First-principles data

compound	space group	case	method	remark	result
TaSbO₅	Pm, monoclinic	biaxially strained by -4.5% in the (001) plane, cell otherwise fixed	HSE06@PBE	-	calculated band gap 3.5 eV
CdAg₂Sn	Fm-3m, cubic	-	DFT-PBE	-	formation energy 0.0 eV/atom
TaVN₂	P-6, hexagonal	-	DFT-PBEsol	-	density of states within about 0.4 eV of the Fermi level 0.242 states/eV per atom
Cu3PSb	Pmm2	-	PBE+D3(BJ)	-	formation energy 0.1 eV/atom
Ru₄HfTiSi₄	P4/mmm, tetragonal	-	PET-OMat-S (machine-learned potential)	-	elastic constant C44 42.15 GPa; Poisson's ratio (Hill average) 0.358; longitudinal speed of sound in a polycrystal 5.758 km/s; transverse speed of sound in a polycrystal 2.708 km/s; elastic Debye temperature 364.8 K
gamma-InSe	-	under uniaxial strain of +2% in the [0001] direction	PET-OMat-S+D3(BJ) (machine-learned potential)	-	volume 30 Å³/atom
TiNbAl₂	Pmmm, orthorhombic	fixed TiWAl₂ cell	DFT-PBEsol	-	mean distance to the nearest neighbour 2.717 Å; mean distance from the Nb site to its 12 nearest neighbours 2.792 Å
PbSnO₃	Pm-3m, cubic	P = 5 GPa	DFT (LDA)	-	electron effective mass 0.27 m_e
Li₆MgCl₈	Fm-3m, cubic	biaxial ε_∥ = -1.5%, (110) plane	PET-OMAD-S (machine-learned potential)	-	volume 17 Å³/atom
zinc-blende GaSb	F-43m	-1.6% uniaxial strain along [001]	DFT-PBE	-	energy relative to the unstrained cell 1.216 meV/atom; uniaxial stress, positive in tension -0.822 GPa
TiPtGe	F-43m, cubic	fixed HfPtGe cell	DFT-PBE	-	static dielectric constant 29
Ba₃Si₆N₂O₁₂	P-3, trigonal	under uniaxial strain of +1% in the [1-100] direction	DFT (r2SCAN)	doubtful	hole mass (harmonic mean over directions) 1.929 m_e